First-principles data

r²SCAN+rVV10//rev-vdW-DF2 gives the reaction Rh(CH2CHCHCH2)(Cp)* → Rh(cyclo[CCHCHCHCH])(CH2CHCHCH2)* + H* on Rh(211) precovered with 1.7 (Cp) per nm² (1.78 nm² cell) (remark: the same calculation in rev-vdW-DF2 missed its lab check on clean surfaces' barriers; the layer rearranges into a higher form than its reference, and a lower one may exist; the search may have missed a lower arrangement of the layer; the slab's lower magnetic state isn't used) an ETS − EIS, with the adsorbed reactant as initial state of 0.45 eV, an energy of the activated complex relative to the reactant in the gas phase of -2.87 eV and a change in transition-state energy from the clean surface, with both energies relative to the gas of 1.00 eV.

r²SCAN on HSE06 geometries gives the Li-Y pair (Liᵢ–Y(Hf)) in monoclinic HfO₂ [No. 14] (charge -1, spin 1/2, about C1 symmetry, nucleus: Hf with 7 O at 2.08 to 2.26 Å, 3.21 Å from the atom with the most spin) (remark: this charge is never the stable one) a spin-up minus spin-down electron count in the atom's Voronoi cell of 0.148 electrons.

LAK on r²SCAN geometries predicts that an O atom (bonded to 3 In at 2.05 to 2.18 Å) in amorphous In-Ga mixed oxide with a molar In-to-Ga ratio of 2:1 (defect-free, quenched sample 6) (remark: such values missed their lab check; a learned potential made the glass) has a ¹⁷O quadrupole coupling C_Q (eQV_zz/h) of 4.85 MHz.

HISS gives N on B's site in BN [F-43m] (net spin 0 μB at charge 0 and 1 μB at charge -1) (remark: a lower electronic state was found; such barriers missed their lab check, and real ones can be far lower) a ΔEb for electron capture, q = 0 (classical, from potential energy curves along the configuration coordinate) of 0.30 eV.

r²SCAN with a full core hole predicts that an O atom (of a hydroxyl; neighbours In at 2.17 Å (which has 6 O), In at 2.25 Å (6 O), In at 2.25 Å (5 O); H at 0.987 Å; 0.99 Å from the defect) at interstitial H (charge +1; as a hydroxyl; nearest metals In at 2.6 Å, In at 2.7 Å, In at 2.7 Å, In at 2.8 Å and In at 2.8 Å) in amorphous In-Zn oxide (In:Zn = 5:1) (1 eV broadening, energy scale calibrated to ZnO's measured peak) (remark: such values missed their lab check; a learned potential made the glass) has an O K-edge absorption onset at a cross section of 0.25 Mb of 533.73 eV, an O K-edge XAS centroid (528–548 eV) of 539.23 eV, an O K-edge NEXAFS peak position (1st of 2) of 537.2 eV and an O K-edge absorption peak energy (2nd of 2 peaks) of 538.7 eV.

DFT (r2SCAN) gives an In atom (bonded to 5 O; to 6 O without the defect; 3.64 Å from the defect) at an O vacancy (charge 0; the missing O was bonded to 1 In and 2 Zn; nearest metals Zn at 1.7 Å, In at 1.8 Å, Zn at 2.4 Å, In at 3.5 Å and In at 3.5 Å) in amorphous In-Zn mixed oxide with a molar In-to-Zn ratio of 2:1 (remark: such values missed their lab check, which had only other elements; a learned potential made the glass; includes a lasting rearrangement of the glass) a C_Q (e²qQ/h) of ¹¹⁵In of -147 MHz and an asymmetry parameter η of the electric field gradient tensor of 0.58.

r²SCAN molecular dynamics gives the recoil ejection of Ge from the surface of fluorinated rutile GeO2(110), with 5.6 terminal F and 5.6 bridging F per nm² (kick along the outward normal to the Ge atom, which has 4 Ge-O and 2 Ge-F bonds to the surface and lies 1.96 Å below the highest atom, 1.07 nm² cell at 0 K, one trajectory after a recoil of 17.16 eV, the departing fragment being the kicked atoms with any ligands that hung on them, less any that have broken away) a restoring force on the departing fragment at 94.39 fs of -1.43 eV/Å, a restoring force on the departing fragment at 111.81 fs of 3.13 eV/Å and a restoring force on the departing fragment at 129.59 fs of 4.56 eV/Å.

DD-PBE0 on HSE06 geometries predicts that the H-B pair (Hᵢ–B(Mg)) in rocksalt MgO (charge +1, spin 1/2, about Cs symmetry, nucleus: O with 1 B at 1.47 Å and 4 Mg at 2.12 to 2.24 Å, 1.47 Å from the atom with the most spin) (remark: this charge is never the stable one) has a ¹⁷O isotropic hyperfine coupling constant of -18.0 MHz, a uniaxial hyperfine constant b of the oxygen-17 nucleus (A∥ = a + 2b) of -5.35 MHz, an eQV_zz/h at the ¹⁷O nucleus of -4.44 MHz and a spin-up minus spin-down electron count in the atom's Voronoi cell of 0.029 electrons.

r²SCAN+rVV10 predicts that an isolated slab with 6 metal-atom layers built from bulk P21/c ZrO₂ in the (001) orientation (2×1 cell, bare, doped with 1 Nb for Zr and 1 N for O per 54 Å² cell, dopants in the middle layers) (remark: not checked against measurements; the k-mesh can miss a band edge) has a surface ionization potential on the side where the vacuum level lies higher of 8.10 eV, an ionization potential (IP) at the face with the lower vacuum level of 7.93 eV, an electron affinity referenced to the higher of the slab's two vacuum levels of 4.42 eV, an electron affinity χ at the face with the lower vacuum level of 4.25 eV and a theoretical band-gap energy (counting any surface states) of 3.7 eV.

TASK predicts that an N dangling bond (backed by two Si) with added F near the interface of Si3N4 on the polar faces of GaN (2.5 Å into the amorphous Si3N4 from interface 2, the N face, (000-1), of GaN against Si3N4) (remark: one site in one model; shallow levels aren't counted; a lower structure may be missing; the passivant doesn't stay bonded at the defect; the defect moves or rebonds away from this site) has a lowest-energy charge state with the Fermi level at the GaN valence band edge of 2 e and an equilibrium charge state with EF at the conduction band edge of GaN of 0.00 e.

hybrid DFT (HSE06) predicts that the Cu-Zr pair (Cuᵢ–Zr(Si)) in α-quartz SiO₂ [No. 154] (charge +2, spin 1/2, about C1 symmetry, nucleus: O with 1 Si at 1.66 Å, 1 Cu at 1.88 Å and 1 Zr at 2.06 Å, 1.88 Å from the atom with the most spin) has a ¹⁷O isotropic hyperfine coupling constant of -30.6 MHz, a uniaxial hyperfine constant b of the oxygen-17 nucleus (A∥ = a + 2b) of -12.8 MHz, an eQV_zz/h at the ¹⁷O nucleus of 4.39 MHz, a ηQ of 0.41, a spin-up minus spin-down electron count in the atom's Voronoi cell of 0.068 electrons and a net s-electron spin within the atom's projector augmented-wave sphere of 0.004 electrons.

DFT (PBEsol) gives the band of the wag of CH2 bonded to two C (one mode per cell) at the reacting site after the step O-H* + Si(nPr)Cl3 → O-Si(nPr)Cl2* + HCl on hydroxylated α-Al₂O₃(0001) slab bearing 15.3 bridging OH per square nanometer of surface (1.4 nm² cell) (remark: not checked against measurements; the product may have lower forms; rough, from few k-points) an IIR per cell (in-plane, x + y) of 6.2 km/mol.